Computed values

1. aqueous-phase conversion of [Ge(OH)$_6$]²⁻ to [Ge(C$_3$H$_2$O$_4$)(OH)$_4$]²⁻ with uptake of one C$_3$H$_4$O$_4$ and release of 2 H$_2$O, ligand, in any protonation state: malonate: ωB97M-V/SMD//B3LYP-D4 with 12 explicit outer waters (remark: not checked against measurements, and ωB97M-V/SMD's mean absolute error on binding constants is 1.8 log units; a species often fell apart among outer waters) decadic logarithm of K$_{eq}$ at 25 °C 11.7, standard reaction free energy ΔG° at 25 °C -67.1 kJ/mol
2. LuNi$_2$Ge$_2$ (I4/mmm), r2SCAN-relaxed structure: HSE06 + Boltzmann transport with a constant mean free path (remark: not checked against measurements) Δρ$_⊥$/ρ$_0$ (orbital, averaged over three axes, Bλ = 100 T·nm) 0.99 %, Δρ$_⊥$/ρ$_0$ (orbital, averaged over three axes, Bλ = 1000 T·nm) 22 %, relative resistivity change from orbital motion in a longitudinal magnetic field, averaged over three axes at Bℓ = 100 T nm 0.50 %, relative resistivity change from orbital motion in a longitudinal magnetic field, averaged over three axes at Bℓ = 1000 T nm 11 %